First-principles data

DFT-PBEsol gives cubic ZrN a bulk modulus of 270 GPa. In experiments on it, the bulk modulus is 249 GPa (cubic rocksalt).
DFT-PBE predicts that orthorhombic W2PtNi in Pmmm has a lowest optical phonon at the zone centre (negative if imaginary) of 83.90 cm⁻¹.